Relaxed structures from a DFT study of interstitial Ni at the C core of the Frank partial of vacancy type in SiC (P63mc)

They can include metastable forms and reference structures, such as a clean host or a free molecule. Learned potentials proposed many of the starting structures, and made any amorphous part.

The defect in the dipole's cell (C360NiSi360, charge +1, net moment 1 μB), relaxed in r2SCAN:
721
Lattice="15.9459 -19.0004 0.0069 16.0182 19.0004 0.1043 0 0 12.3107" pbc="T T T"
C 17.712 -11.624 0.032
C 14.211 -6.496 0.033
Si 5.345 3.002 0.031
C 5.349 4.932 0.047
Si 21.26 -10.864 0.06
C 21.256 -8.983 0.058
Si 19.476 -8.424 0.051
Si 24.802 -8.038 0.065
C 19.489 -6.54 0.066
Si 15.995 -5.931 0.055
Si 21.244 -5.861 0.071
C 16.049 -4.062 0.083
C 21.262 -3.997 0.088
Si 17.81 -3.437 0.095
Si 12.569 -3.349 0.069
C 17.889 -1.565 0.13
C 12.705 -1.521 0.143
Si 16.152 -0.938 0.131
Si 21.367 -0.913 0.141
C 8.972 2.855 0.111
C 14.291 3.404 0.133
C 19.49 3.421 0.142
Si 10.728 3.738 0.128
Si 21.246 3.989 0.138
Si 16.031 4.054 0.131
C 10.682 5.596 0.104
Si 7.105 5.763 0.078
C 21.272 5.849 0.101
C 16.008 5.927 0.11
Si 12.455 6.37 0.106
Si 17.769 6.57 0.106
C 7.123 7.664 0.07
C 12.467 8.248 0.089
C 17.768 8.463 0.086
Si 10.66 8.68 0.082
Si 15.991 9.076 0.085
C 10.665 10.561 0.065
Si 10.994 -0.888 0.175
C 11.032 0.902 0.222
C 16.13 0.927 0.159
Si 14.395 1.545 0.159
Si 19.542 1.551 0.203
C 21.278 0.916 0.29
Si 9.215 1.009 0.291
Si 6.266 0.302 1.248
C 25.256 0.462 1.348
Si 7.984 -5.233 1.435
C 8.013 -3.321 1.353
Si 4.457 -2.297 1.44
C 4.45 -0.338 1.426
C 16.758 -16.745 1.51
C 13.226 -14.038 1.513
Si 15.021 -13.484 1.532
C 9.729 -11.105 1.515
Si 13.284 -10.826 1.538
C 13.272 -8.936 1.548
C 7.948 -8.396 1.49
Si 11.523 -8.16 1.526
C 11.538 -6.28 1.531
C 6.176 -5.674 1.475
C 2.63 -2.895 1.462
Si 24.233 -1.104 1.537
Si 0.748 0.331 1.476
Si 27.178 0.53 1.489
C 6.314 2.329 1.525
Si 2.629 2.901 1.522
C 18.6 -14.181 1.555
Si 20.381 -13.475 1.585
C 15.039 -11.568 1.552
C 20.393 -11.561 1.595
Si 18.6 -10.979 1.577
C 18.6 -9.086 1.584
C 23.928 -8.744 1.604
Si 16.833 -8.453 1.575
Si 22.123 -8.297 1.6
C 16.855 -6.566 1.592
C 22.125 -6.432 1.609
Si 18.62 -5.933 1.606
Si 13.357 -5.843 1.569
Si 23.872 -5.708 1.6
C 18.659 -4.062 1.629
C 13.422 -3.995 1.602
C 23.851 -3.889 1.596
Si 15.204 -3.424 1.623
Si 20.408 -3.402 1.633
Si 9.838 -3.034 1.564
Si 25.503 -2.976 1.593
C 29.109 -2.936 1.574
C 30.87 -0.305 1.568
C 27.358 2.519 1.573
Si 29.176 3.027 1.594
Si 8.028 3.311 1.629
Si 23.873 3.798 1.575
C 8.021 5.217 1.622
C 23.929 5.643 1.587
C 13.369 5.836 1.648
C 18.638 5.93 1.648
Si 25.749 5.998 1.603
Si 9.774 6.096 1.637
Si 15.125 6.534 1.646
Si 20.412 6.506 1.637
C 9.796 7.978 1.623
Si 7.982 8.38 1.609
C 15.123 8.42 1.628
C 20.416 8.389 1.617
Si 23.993 8.714 1.602
Si 13.33 8.938 1.625
Si 18.655 9.076 1.621
C 13.321 10.838 1.606
C 18.645 10.978 1.605
Si 11.513 11.297 1.601
Si 22.208 11.41 1.598
Si 16.861 11.632 1.604
C 11.5 13.212 1.59
C 16.847 13.557 1.588
Si 13.219 14.086 1.584
Si 18.644 14.175 1.583
Si 14.965 16.754 1.57
C 15.302 -1.559 1.663
C 20.502 -1.543 1.672
C 9.979 -1.201 1.747
Si 13.58 -0.924 1.673
Si 18.745 -0.937 1.675
C 13.58 0.919 1.702
C 18.7 0.927 1.73
Si 11.844 1.498 1.729
Si 16.964 1.56 1.701
C 11.677 3.312 1.672
C 16.893 3.437 1.674
C 22.088 3.359 1.682
Si 13.411 3.985 1.669
Si 18.64 4.054 1.676
C 8.774 -0.116 1.947
Si 22.167 1.514 1.869
C 7.346 -0.599 2.425
Si 24.474 1.274 2.832
Si 7.204 -2.522 2.856
C 14.029 -16.691 3.027
Si 15.855 -16.09 3.048
Si 8.857 -7.87 3.024
C 8.855 -5.975 2.987
Si 5.327 -4.951 3.01
C 5.364 -2.992 2.976
C 1.703 -0.317 3.002
Si 3.534 0.325 2.989
C 15.903 -14.167 3.071
Si 17.698 -13.542 3.092
Si 12.375 -13.3 3.053
C 17.713 -11.627 3.109
C 12.382 -11.388 3.072
Si 15.939 -10.965 3.096
Si 21.262 -10.87 3.135
Si 10.637 -10.579 3.056
C 15.941 -9.073 3.107
C 21.257 -8.987 3.136
C 10.608 -8.69 3.059
Si 14.185 -8.372 3.093
Si 19.477 -8.427 3.129
Si 24.803 -8.039 3.142
C 14.211 -6.496 3.108
C 19.489 -6.542 3.144
C 24.806 -6.169 3.138
Si 15.995 -5.932 3.131
Si 21.243 -5.861 3.149
Si 10.685 -5.597 3.065
Si 26.526 -5.269 3.135
C 10.745 -3.735 3.093
Si 12.584 -3.355 3.141
Si 22.998 -3.314 3.133
C 26.497 -3.34 3.13
Si 28.157 -2.335 3.108
C 23.162 -1.419 3.107
C 28.052 -0.271 3.054
Si 29.944 0.357 3.098
C 3.567 2.254 3.053
Si 5.371 2.953 3.07
C 24.692 3.092 3.095
Si 26.536 3.323 3.119
C 5.367 4.897 3.107
C 26.596 5.244 3.14
Si 23.071 6.324 3.136
C 7.125 7.658 3.147
C 23.075 8.198 3.139
C 10.666 10.56 3.142
C 21.308 10.844 3.139
C 15.977 10.981 3.146
Si 14.177 11.55 3.142
Si 19.543 11.585 3.141
C 14.152 13.493 3.126
C 19.539 13.511 3.125
Si 15.932 14.187 3.124
C 15.904 16.119 3.109
Si 17.725 16.754 3.106
C 16.049 -4.063 3.159
C 21.262 -3.997 3.166
Si 17.811 -3.438 3.172
C 17.891 -1.566 3.207
C 12.743 -1.53 3.21
Si 11.049 -0.893 3.236
Si 16.155 -0.939 3.207
Si 21.366 -0.913 3.219
C 16.135 0.926 3.237
Si 14.401 1.545 3.237
C 8.984 2.853 3.188
C 14.292 3.404 3.212
C 19.489 3.421 3.219
Si 10.739 3.743 3.204
Si 21.245 3.988 3.215
Si 16.032 4.054 3.21
C 10.685 5.598 3.182
Si 7.111 5.755 3.151
C 21.272 5.849 3.178
C 16.008 5.927 3.188
Si 12.458 6.371 3.183
Si 17.769 6.569 3.184
C 12.468 8.249 3.167
C 17.768 8.462 3.163
Si 10.661 8.68 3.16
Si 21.321 8.951 3.151
Si 15.992 9.076 3.163
C 11.082 0.901 3.286
Si 19.541 1.551 3.281
C 21.276 0.916 3.368
Si 9.285 1.022 3.363
Si 6.291 0.364 4.328
C 8.059 -3.384 4.421
C 25.256 0.462 4.425
Si 8.005 -5.279 4.511
C 2.636 -2.896 4.539
Si 4.466 -2.316 4.511
C 4.484 -0.344 4.51
Si 0.776 0.331 4.546
C 16.772 -16.746 4.584
C 18.608 -14.188 4.629
C 13.226 -14.038 4.59
Si 15.022 -13.484 4.609
C 15.04 -11.569 4.629
C 9.73 -11.106 4.592
Si 13.285 -10.827 4.615
C 13.274 -8.938 4.625
C 7.951 -8.401 4.566
Si 11.525 -8.164 4.604
C 11.541 -6.285 4.608
Si 13.359 -5.846 4.647
C 6.184 -5.685 4.552
Si 9.88 -3.06 4.632
Si 24.233 -1.103 4.615
C 30.887 -0.304 4.641
Si 27.178 0.531 4.566
C 6.327 2.337 4.607
C 27.358 2.52 4.65
Si 2.647 2.894 4.596
Si 14.971 16.756 4.646
Si 20.394 -13.496 4.654
C 20.398 -11.574 4.666
Si 18.604 -10.985 4.652
C 18.602 -9.089 4.662
C 23.928 -8.746 4.681
Si 16.834 -8.454 4.652
Si 22.123 -8.298 4.677
C 16.854 -6.567 4.67
C 22.125 -6.432 4.686
Si 18.619 -5.934 4.684
Si 23.872 -5.708 4.677
C 18.658 -4.062 4.707
C 13.426 -3.998 4.68
C 23.851 -3.889 4.673
Si 15.207 -3.425 4.701
Si 20.407 -3.402 4.711
Si 25.503 -2.976 4.67
C 29.112 -2.934 4.651
C 15.31 -1.561 4.743
Si 29.176 3.028 4.67
Si 8.035 3.313 4.708
Si 23.872 3.798 4.653
Si 13.411 3.985 4.749
C 8.024 5.216 4.699
C 23.928 5.643 4.664
C 13.369 5.835 4.726
C 18.638 5.93 4.726
Si 25.749 5.998 4.681
Si 9.775 6.095 4.715
Si 15.125 6.533 4.724
Si 20.412 6.506 4.714
C 9.797 7.977 4.701
Si 7.983 8.378 4.685
C 15.123 8.42 4.705
C 20.417 8.389 4.694
Si 23.994 8.711 4.679
Si 13.33 8.938 4.702
Si 18.655 9.075 4.698
C 13.322 10.838 4.684
C 18.645 10.975 4.682
Si 11.514 11.297 4.679
Si 22.209 11.401 4.675
Si 16.861 11.632 4.681
C 11.501 13.212 4.668
C 16.848 13.557 4.665
Si 13.221 14.087 4.661
Si 18.645 14.172 4.661
C 20.501 -1.543 4.751
C 10.066 -1.23 4.792
Si 13.591 -0.928 4.753
Si 18.743 -0.937 4.754
C 13.588 0.916 4.783
C 18.699 0.927 4.809
Si 11.856 1.497 4.811
Si 16.963 1.559 4.782
C 11.676 3.31 4.753
C 16.893 3.436 4.753
C 22.088 3.359 4.759
Si 18.639 4.054 4.754
C 8.883 -0.18 4.93
Si 22.166 1.514 4.947
C 7.542 -0.671 5.234
Si 7.271 -2.69 5.948
Si 24.475 1.274 5.91
C 5.359 -3.025 6.049
C 14.031 -16.69 6.102
Si 15.859 -16.09 6.121
C 15.905 -14.167 6.146
Si 12.376 -13.3 6.131
C 12.384 -11.389 6.15
Si 10.639 -10.582 6.135
C 10.611 -8.694 6.139
Si 8.861 -7.881 6.105
C 8.862 -5.993 6.073
Si 10.689 -5.607 6.146
Si 5.324 -4.98 6.09
C 1.716 -0.316 6.082
C 28.054 -0.271 6.128
Si 3.551 0.335 6.088
C 3.579 2.256 6.137
Si 17.701 -13.543 6.166
C 17.714 -11.628 6.184
Si 15.94 -10.966 6.172
Si 21.263 -10.87 6.208
C 15.941 -9.073 6.185
C 21.257 -8.987 6.211
Si 14.185 -8.372 6.172
Si 19.477 -8.427 6.206
Si 24.803 -8.039 6.219
C 14.21 -6.496 6.188
C 19.489 -6.542 6.221
C 24.806 -6.169 6.215
Si 15.994 -5.932 6.21
Si 21.243 -5.861 6.226
Si 26.526 -5.269 6.213
C 16.047 -4.063 6.24
C 21.261 -3.997 6.243
C 10.754 -3.748 6.176
Si 12.589 -3.36 6.222
Si 22.998 -3.315 6.211
C 26.498 -3.34 6.206
Si 28.158 -2.334 6.184
C 23.161 -1.419 6.185
Si 29.948 0.357 6.17
Si 5.383 2.946 6.174
C 24.692 3.092 6.172
Si 26.537 3.323 6.196
C 5.37 4.896 6.188
C 26.596 5.244 6.218
Si 7.112 5.757 6.229
Si 23.071 6.324 6.214
C 7.125 7.66 6.223
C 12.468 8.247 6.245
C 23.076 8.198 6.218
C 17.768 8.462 6.241
Si 10.661 8.681 6.237
Si 21.322 8.949 6.229
Si 15.992 9.076 6.241
C 10.666 10.561 6.22
C 21.308 10.841 6.218
C 15.977 10.98 6.223
Si 14.177 11.55 6.219
Si 19.541 11.579 6.219
C 14.152 13.493 6.203
C 19.535 13.502 6.203
Si 15.933 14.188 6.202
C 15.908 16.12 6.187
Si 17.73 16.755 6.184
Si 17.809 -3.438 6.251
C 17.889 -1.566 6.288
C 12.754 -1.535 6.292
Si 11.062 -0.902 6.318
Si 16.152 -0.94 6.29
Si 21.366 -0.913 6.297
C 16.132 0.926 6.32
Si 14.397 1.542 6.322
C 8.964 2.839 6.271
C 14.29 3.402 6.292
C 19.489 3.421 6.297
Si 10.731 3.737 6.285
Si 21.245 3.988 6.293
Si 16.031 4.053 6.289
C 10.682 5.594 6.261
C 21.272 5.849 6.256
C 16.007 5.926 6.266
Si 12.456 6.369 6.262
Si 17.768 6.569 6.262
C 11.069 0.894 6.354
C 21.276 0.916 6.446
Si 9.263 0.998 6.428
Si 19.541 1.55 6.36
Ni 6.288 -0.781 6.582
C 8.067 -3.433 7.522
C 25.258 0.461 7.502
C 7.951 -8.401 7.649
C 6.181 -5.689 7.635
Si 8.007 -5.301 7.602
C 2.629 -2.899 7.62
Si 4.457 -2.323 7.624
C 4.439 -0.343 7.649
Si 0.762 0.332 7.619
Si 27.18 0.531 7.642
C 16.768 -16.745 7.658
C 18.606 -14.183 7.705
C 13.227 -14.038 7.667
Si 15.023 -13.485 7.685
Si 20.386 -13.477 7.727
C 15.041 -11.569 7.706
C 20.395 -11.562 7.74
C 9.73 -11.106 7.671
Si 18.601 -10.98 7.728
Si 13.286 -10.827 7.693
C 18.6 -9.086 7.739
C 13.273 -8.938 7.704
Si 16.833 -8.453 7.73
Si 11.524 -8.164 7.685
C 16.853 -6.566 7.748
C 11.539 -6.285 7.694
Si 13.357 -5.846 7.729
Si 9.877 -3.069 7.712
Si 25.503 -2.976 7.747
C 29.111 -2.935 7.728
Si 24.233 -1.104 7.692
C 30.879 -0.304 7.713
C 27.359 2.52 7.727
Si 2.64 2.899 7.675
Si 29.178 3.027 7.746
Si 23.873 3.798 7.731
C 23.929 5.643 7.742
C 11.5 13.212 7.745
C 16.846 13.556 7.744
Si 13.22 14.086 7.739
Si 18.643 14.17 7.74
Si 14.968 16.755 7.722
C 23.928 -8.744 7.758
Si 22.122 -8.298 7.754
C 22.125 -6.432 7.763
Si 18.619 -5.933 7.762
Si 23.872 -5.708 7.755
C 18.658 -4.062 7.785
C 13.422 -3.997 7.766
C 23.851 -3.889 7.751
Si 15.204 -3.425 7.783
Si 20.407 -3.402 7.789
C 15.302 -1.56 7.828
C 20.501 -1.543 7.829
Si 13.579 -0.929 7.841
Si 18.743 -0.937 7.833
C 6.305 2.453 7.767
Si 8.033 3.336 7.806
C 11.668 3.304 7.833
C 16.893 3.436 7.831
C 22.088 3.359 7.837
Si 13.405 3.981 7.827
Si 18.639 4.054 7.832
C 8.026 5.23 7.78
C 13.366 5.832 7.804
C 18.638 5.93 7.804
Si 25.75 5.998 7.759
Si 9.775 6.099 7.795
Si 15.123 6.532 7.802
Si 20.412 6.506 7.793
C 9.798 7.98 7.779
Si 7.983 8.381 7.763
C 15.122 8.418 7.783
C 20.417 8.389 7.773
Si 23.994 8.711 7.759
Si 13.329 8.937 7.78
Si 18.655 9.075 7.777
C 13.321 10.838 7.761
C 18.645 10.975 7.762
Si 11.514 11.297 7.756
Si 22.207 11.399 7.757
Si 16.86 11.631 7.76
C 10.047 -1.234 7.858
C 13.569 0.914 7.865
C 18.699 0.927 7.888
Si 11.828 1.489 7.894
Si 16.963 1.56 7.861
C 8.85 -0.172 7.962
Si 22.167 1.514 8.024
C 7.483 -0.718 8.16
Si 6.14 0.613 8.261
Si 7.236 -2.553 8.965
Si 24.476 1.274 8.986
C 5.374 -2.98 9.141
C 14.029 -16.691 9.179
Si 15.855 -16.09 9.199
C 15.904 -14.167 9.223
Si 17.699 -13.539 9.245
Si 12.376 -13.3 9.208
C 12.383 -11.389 9.228
Si 10.638 -10.58 9.213
C 10.609 -8.692 9.219
Si 8.858 -7.876 9.191
C 8.856 -5.985 9.165
Si 10.683 -5.598 9.232
Si 5.33 -4.95 9.17
C 1.664 -0.317 9.162
C 28.053 -0.271 9.205
Si 3.472 0.321 9.189
Si 29.944 0.357 9.248
C 3.555 2.269 9.22
C 24.693 3.092 9.249
C 17.715 -11.624 9.263
Si 15.939 -10.965 9.25
Si 21.26 -10.866 9.289
C 15.94 -9.072 9.263
C 21.255 -8.984 9.289
Si 14.185 -8.371 9.25
Si 19.476 -8.425 9.283
Si 24.802 -8.038 9.297
C 14.209 -6.495 9.268
C 19.489 -6.541 9.299
C 24.805 -6.169 9.293
Si 15.994 -5.931 9.289
Si 21.243 -5.861 9.304
Si 26.526 -5.269 9.29
C 16.047 -4.062 9.319
C 21.262 -3.997 9.32
C 10.739 -3.735 9.267
Si 12.576 -3.355 9.307
Si 17.809 -3.437 9.329
Si 22.999 -3.315 9.288
C 26.497 -3.34 9.284
Si 28.157 -2.335 9.261
C 23.162 -1.419 9.262
C 8.959 2.838 9.35
Si 5.339 3.058 9.286
Si 26.537 3.322 9.273
C 5.346 4.96 9.281
C 26.597 5.243 9.296
C 10.68 5.593 9.339
Si 7.109 5.772 9.311
C 21.272 5.849 9.334
C 16.006 5.926 9.344
Si 23.071 6.324 9.292
Si 12.454 6.368 9.34
Si 17.768 6.569 9.34
C 7.124 7.669 9.302
C 12.467 8.247 9.322
C 23.075 8.198 9.297
C 17.768 8.462 9.319
Si 10.661 8.681 9.315
Si 21.321 8.95 9.309
Si 15.991 9.075 9.319
C 10.666 10.561 9.298
C 21.307 10.842 9.298
C 15.976 10.979 9.301
Si 14.176 11.549 9.297
Si 19.544 11.586 9.297
C 14.15 13.491 9.281
C 19.541 13.513 9.281
Si 15.929 14.186 9.28
C 15.898 16.116 9.265
Si 17.714 16.752 9.264
C 17.887 -1.565 9.367
C 12.718 -1.528 9.38
Si 11.01 -0.901 9.408
Si 16.149 -0.938 9.369
Si 21.367 -0.913 9.374
C 11.024 0.891 9.443
C 16.127 0.927 9.397
Si 14.39 1.543 9.399
Si 19.543 1.551 9.437
C 14.289 3.402 9.368
C 19.49 3.421 9.375
Si 10.723 3.732 9.365
Si 21.246 3.989 9.371
Si 16.03 4.053 9.366
C 21.278 0.916 9.524
Si 9.202 0.975 9.509
C 8.018 -3.333 10.587
Si 6.053 0.471 10.608
C 25.257 0.461 10.58
C 16.757 -16.744 10.74
C 13.227 -14.038 10.745
C 9.729 -11.105 10.749
C 7.948 -8.399 10.728
C 6.177 -5.676 10.711
Si 7.987 -5.243 10.673
C 2.623 -2.897 10.694
Si 4.444 -2.287 10.689
C 4.337 -0.338 10.732
Si 0.743 0.331 10.707
Si 27.179 0.53 10.721
C 18.6 -14.177 10.787
Si 15.022 -13.484 10.764
Si 20.376 -13.459 10.824
C 15.04 -11.568 10.784
C 20.39 -11.55 10.828
Si 18.598 -10.975 10.809
Si 13.285 -10.827 10.771
C 18.599 -9.083 10.817
C 13.272 -8.937 10.782
C 23.928 -8.743 10.837
Si 16.832 -8.451 10.808
Si 22.122 -8.297 10.832
Si 11.523 -8.16 10.763
C 16.854 -6.565 10.826
C 22.124 -6.432 10.841
C 11.537 -6.28 10.772
Si 18.619 -5.933 10.839
Si 13.356 -5.843 10.807
Si 23.872 -5.708 10.833
C 13.419 -3.994 10.844
C 23.851 -3.889 10.828
Si 9.837 -3.034 10.797
Si 25.503 -2.976 10.825
C 29.108 -2.936 10.806
Si 24.233 -1.104 10.77
C 30.868 -0.306 10.797
C 6.267 2.433 10.823
C 27.358 2.519 10.805
Si 2.626 2.904 10.76
Si 29.177 3.027 10.825
Si 23.873 3.798 10.808
C 23.929 5.643 10.82
Si 25.75 5.998 10.837
Si 7.982 8.383 10.842
Si 23.993 8.713 10.838
C 13.321 10.837 10.839
C 18.645 10.978 10.838
Si 11.513 11.297 10.834
Si 22.208 11.408 10.833
Si 16.86 11.632 10.837
C 11.499 13.212 10.823
C 16.845 13.555 10.821
Si 13.218 14.085 10.817
Si 18.641 14.175 10.816
Si 14.963 16.753 10.802
C 18.659 -4.062 10.862
Si 15.201 -3.423 10.861
Si 20.408 -3.402 10.867
C 15.294 -1.558 10.904
C 20.502 -1.543 10.906
Si 13.568 -0.926 10.917
Si 18.745 -0.937 10.909
C 13.56 0.918 10.94
Si 16.964 1.561 10.936
Si 8.014 3.321 10.877
C 11.67 3.305 10.907
C 16.894 3.437 10.907
C 22.089 3.359 10.915
Si 13.405 3.982 10.903
Si 18.64 4.054 10.909
C 8.018 5.225 10.856
C 13.366 5.833 10.881
C 18.638 5.93 10.882
Si 9.772 6.097 10.872
Si 15.123 6.532 10.879
Si 20.412 6.506 10.87
C 9.796 7.979 10.856
C 15.122 8.419 10.861
C 20.416 8.389 10.851
Si 13.329 8.937 10.858
Si 18.655 9.076 10.854
C 9.958 -1.198 10.968
C 18.7 0.927 10.964
Si 11.815 1.489 10.97
C 8.741 -0.086 11.134
Si 22.168 1.514 11.102
C 7.274 -0.553 11.593
Si 7.179 -2.493 12.058
Si 24.476 1.274 12.065
C 8.847 -5.962 12.231
Si 5.322 -4.945 12.243
C 5.35 -2.987 12.21
C 14.026 -16.691 12.259
Si 15.851 -16.09 12.281
C 15.901 -14.166 12.303
Si 17.695 -13.539 12.326
Si 12.376 -13.3 12.286
C 12.382 -11.388 12.305
Si 15.938 -10.964 12.329
Si 10.636 -10.577 12.29
C 15.94 -9.072 12.34
C 10.605 -8.687 12.294
Si 14.185 -8.371 12.327
Si 8.854 -7.862 12.263
Si 10.677 -5.587 12.304
C 10.728 -3.721 12.337
Si 28.156 -2.336 12.34
C 23.163 -1.419 12.34
C 1.658 -0.316 12.25
C 28.05 -0.272 12.286
Si 3.466 0.326 12.258
Si 29.94 0.356 12.331
C 3.544 2.266 12.298
C 24.693 3.092 12.327
C 15.897 16.116 12.343
Si 17.714 16.754 12.342
C 24.805 -6.168 12.371
Si 26.525 -5.269 12.368
Si 22.999 -3.315 12.366
C 26.497 -3.34 12.362
Si 26.537 3.322 12.352
C 26.596 5.244 12.373
Si 23.071 6.324 12.369
C 23.074 8.198 12.374
Si 21.321 8.953 12.385
C 21.307 10.846 12.374
C 15.977 10.98 12.379
Si 14.176 11.549 12.375
Si 19.543 11.587 12.374
C 14.15 13.491 12.359
C 19.536 13.512 12.357
Si 15.929 14.186 12.357
